Calculated properties

Compound	System	Method	Remark	0 K bond dissociation energy [eV]
the gas-phase dissociation VS2 → VS + S	-	r²SCAN-D4//ωB97X-D3(BJ)	not checked against measurements	4.29
the gas-phase dissociation Se(NH2)2 → Se(NH2) + NH2	-	B2GP-PLYP-D3(BJ)//ωB97X-D3(BJ)	not checked against measurements	2.24
the gas-phase dissociation SnF2Cl2 → SnF2Cl + Cl	-	PBE0-D3(BJ)//ωB97X-D3(BJ)	not checked against measurements	3.49
dissociation of gaseous P(SH)3 into P(SH)2 and SH	-	PBE0-D3(BJ)//ωB97X-D3(BJ)	not checked against measurements	2.57
the gas-phase dissociation AsHF2 → AsF2 + H	-	r²SCAN-D4//ωB97X-D3(BJ)	not checked against measurements	2.77
splitting of a free NiH2 molecule into neutral NiH and H fragments	-	PBE0-D3(BJ)//ωB97X-D3(BJ)	not checked against measurements; a ground state's spin is unsure	1.96
splitting of a free IrF(NH2) molecule into neutral Ir(NH2) and F fragments	-	ωB97M-V//ωB97X-D3(BJ)	not checked against measurements; a ground state's spin is unsure	4.68
gas-phase dissociation SnCl2(OEt) → SnCl2 + OEt	-	ωB97M-V//ωB97X-D3(BJ)	not checked against measurements; a structure keeps a stray imaginary mode	1.27
gas-phase dissociation InMe2Ph → InMePh + CH3	-	ωB97M-V//ωB97X-D3(BJ)	not checked against measurements	2.79
gas-phase dissociation Si(NMe2)2(OiPr) → Si(NMe2)(OiPr) + NMe2	-	PBE0-D3(BJ)//ωB97X-D3(BJ)	not checked against measurements	1.91
splitting of a free CF3CF2CHF2 molecule into neutral CHF2CFCF3 and F fragments	parent molecule: 1,1,1,2,2,3,3-heptafluoropropane	r²SCAN-D4//ωB97X-D3(BJ)	not checked against measurements	4.81
gas-phase dissociation Te(SiMe3)F → Te(SiMe3) + F	-	CCSD(T)//ωB97X-D3(BJ)	not checked against measurements	3.44